Calculated properties

HSE06 gives Cd on Zr's site in ZrO2 (P42/nmc) a Cd–O nearest-neighbour bond length for charge 0 of 2.20 Å, a distance of the Cd atom from the lattice site, charge 0 of 0.12 Å, a Cd–O nearest-neighbour bond length for charge -2 of 2.22 Å and a distance of the Cd atom from the lattice site, charge -2 of 0.00 Å. r2SCAN gives cadmium on the silicon site in ZrSiO$_4$ (I4$_1$/amd) a Cd–O nearest-neighbour bond length for charge +2 of 2.04 Å, a distance of the Cd atom from the lattice site, charge +2 of 1.67 Å, a Cd–O nearest-neighbour bond length for charge +1 of 2.01 Å, a distance of the Cd atom from the lattice site, charge +1 of 1.38 Å, a Cd–O nearest-neighbour bond length for charge -1 of 1.95 Å and a distance of the Cd atom from the lattice site, charge -1 of 0.56 Å.